With DFT-r2SCAN, we obtain for the (001) surface of Ag2MgSnS4 (P-42m) (remark: may be polar) a surface energy of 1.1 J/m².

With r2SCAN+rVV10, we obtain for orthorhombic iodine(021) (Cmce) (remark: perhaps lowered by a distortion) a surface energy of 0.2 J/m².

With DFT-r2SCAN, we obtain for Ir₃Zr₇(0001) (P6₃mc) a surface energy of 1.8 J/m².

With DFT-r2SCAN, we obtain for Al₄Ga₂O₉(100) (C2/m) a surface energy of 0.8 J/m².

Calculations on Ba₂C₆MgN₆O₆(011̄5) (R3̄) with DFT-r2SCAN yield a surface energy of 0.5 J/m².

With r2SCAN+rVV10, we obtain for the (001) surface of InSb3Se6 (P21/m) a surface energy of 0.2 J/m².

Calculations on the (110) surface of C18S2F10 (P-1) with r2SCAN+D4 yield a surface energy of 0.1 J/m².

Calculations on N₄YZr₄(310) (I4/m) with DFT-r2SCAN yield a surface energy of 1.5 J/m².

With DFT-r2SCAN, we obtain for Ga₃K₂(213) (I4/mmm) a surface energy of 0.4 J/m².

With DFT-r2SCAN, we obtain for Mg₂SSe₂Zn(310) (Cmc2₁) a surface energy of 0.5 J/m².

Calculations on CV₃(021) (Cmcm) with DFT-r2SCAN yield a surface energy of 2.8 J/m².

Calculations on AgF₆Sn(010) (P1̄) with DFT-r2SCAN yield a surface energy of 0.2 J/m².

With DFT-r2SCAN, we obtain for InPtTi₆(111) (Pm3̄) a surface energy of 1.9 J/m².

With DFT-r2SCAN, we obtain for the (0001) surface of Tl2NiMn2O6 (R-3) a surface energy of 0.0 J/m².

With r2SCAN+rVV10, we obtain for the (110) surface of Ag2ZnSnTe4 (I-4) a surface energy of 0.5 J/m².

Calculations on MgPt(210) (P2₁3) with DFT-r2SCAN yield a surface energy of 1.2 J/m².

With DFT-r2SCAN, we obtain for the (01-15) surface of Mg2RhCu3 (R-3m) a surface energy of 1.5 J/m².

Calculations on the (101̄1) face of manganese sulfide (MnS) (P6₃/mmc) with DFT-r2SCAN yield a surface energy of 0.7 J/m².

Calculations on Bi₂ClLaO₄(001) (P4/mmm) with DFT-r2SCAN (remark: may be polar) yield a surface energy of 1.0 J/m².

With DFT-r2SCAN, we obtain for the (121) surface of FeCoB2 (Pmn21) a surface energy of 2.4 J/m².

With DFT-r2SCAN, we obtain for the (130) surface of Sc4SiS2 (Cmcm) a surface energy of 0.9 J/m².

Calculations on BaCuN(113̄) (C2/c) with DFT-r2SCAN yield a surface energy of 0.9 J/m².

Calculations on cadmium tin phosphide chalcopyrite(102) with DFT-r2SCAN yield a surface energy of 0.7 J/m².

With DFT-r2SCAN, we obtain for Co₈HfMnTi₂(101̄1) (R3m) a surface energy of 2.5 J/m².